DFT results

crystal & space group & theory & remark & ΔH$_{mix}$ relative to BiSCl (Pnma) and BiSeCl (Pnma) [meV atom⁻¹] \\
\hline
Bi4 Cl4 S3 Se1 & No. 6 & PET-OMat-S+D3(BJ) (machine-learned potential) & doubtful: the cell and its end members may not have kept one structure & 4.771 \\